DFT results

| Crystal | Space group | Case | Functional | Remark | Classical capture barrier from the configuration-coordinate curves (hole capture at charge -2) [eV] |
|---|---|---|---|---|---|
| HfO2 | Pca21 | C on O's site, on the O site with 4 Hf neighbours at a mean 2.18 Å, net spin 1 μB at charge -1 and 0 μB at charge -2 | hybrid DFT (HSE06) | from an extrapolated curve; such barriers missed their lab check, and real ones can be far lower | 1.13 |